Simulation summary

transition-state theory on rev-vdW-DF2//r2SCAN+rVV10 predicts that the reaction triazole → C2H2N3* + H* (by N-H scission, opening one of the surface's Si-O bonds; triazole = 1,2,4-triazole) on methylated amorphous SiO₂ with 2.8 Si-CH₃/nm² and 1.4 OH/nm² (model of SiOCH) (at a gas pressure of 10 Pa, in a 1.45 nm² simulation cell) (remark: this method missed its lab check on sticking probabilities; one patch of a glass that a learned potential made; the slab may have a lower form; with estimated vibrations) has a log10 of the surface reaction rate constant relative to the adsorbed state, k in s⁻¹, T = 250 °C of -7.8.
LAK on r2SCAN geometries predicts that an O atom (bonded to 2 In and 2 Ga; 2.87 Å from the defect) at an O vacancy holding one H (charge +1; as H on metal; the missing O was bonded to 1 In and 2 Zn; nearest metals Zn at 1.8 Å, In at 2.2 Å, Zn at 2.3 Å, In at 2.8 Å and Ga at 3.1 Å) in melt-quenched amorphous InGaZnO₄ (quench rate 270 K/ps) (remark: such values missed their lab check; a learned potential made the glass; includes a lasting rearrangement of the glass) has a ¹⁷O NMR quadrupolar coupling parameter C_Q of 3.42 MHz.
ωB97M-V//r2SCAN+rVV10 predicts that the reaction C5H13O3Si* + H* → C5H14O3Si at a full inhibitor layer of trimethoxy(propyl)silane (bound by Si(nPr)(OMe)3 + H* → SiC5H13O2* + CH4O; 2.5 per nm²) on amorphous HfO₂ film surface with an areal OH density of 6.7/nm² (supercell area of 1.19 nm²) (remark: r2SCAN+rVV10 missed its lab check on layers' densities and losses; a higher saddle may lie on the way; one patch of a glass that a learned potential made) has an Ea of 1.30 eV.
TASK predicts that a Si dangling bond (backed by two O and one Si) near the interface of SiO2 on Si(110) (1.4 Å into the amorphous SiO2 from interface 1) (remark: one site in one model; the same calculation in HSE06 missed its lab check) has a defect effective U parameter centered on charge state 0 of 1.20 eV.
r2SCAN+rVV10 gives P21/c ZrO₂ co-doped with 12.5% La on the cation sublattice and 6.25% F on the anion sublattice (unstressed, disorder represented by a single Zr₂₈La₄O₆₀F₄ quasirandom cell) (remark: not checked against measurements) a smallest of the three pseudocubic lattice parameters of 5.246 angstrom, a length of the middle pseudocubic axis of 5.247 angstrom and a largest pseudocubic lattice parameter of 5.405 angstrom.
rev-vdW-DF2 gives the elementary step CH₂OH* + * → CHOH* + H* on Ru(101̄1) (remark: this method missed its lab check) an ETS − EIS, with the adsorbed reactant as initial state of 0.34 eV.
PBEsol + harmonic transition-state theory on rescaled r2SCAN geometries and vibrations predicts that H migration by the interstitial mechanism in NiSi in Pnma (no tunneling, in the fastest direction, along [010], under 1 bar of H2, as if the solution stayed dilute and no compound formed) (remark: not checked against measurements) has a log10 permeability in atoms/(m·s) at 100 °C of 3.4, a log10 permeability in atoms/(m·s) at 400 °C of 10.4 and a log10 permeability in atoms/(m·s) at 800 °C of 13.8.
r2SCAN+rVV10 gives a 3-atom Ag cluster on Si(100)-(2×1):H with one H on each dimer atom (lowest-energy 2D structure, lying flat) (remark: the flat form isn't level) a shortest Ag-Ag internuclear distance in the cluster of 2.59 angstrom, a minimum distance to surface H atoms of 2.13 angstrom, a net Bader charge of the cluster of 0.10 e, a Hirshfeld net spin population N↑ − N↓ of the cluster of 0.2 Bohr magnetons and a cluster–support adhesion energy, E_adh (gas-phase cluster fixed in the adsorbed geometry as reference, positive for binding) of 2.10 eV.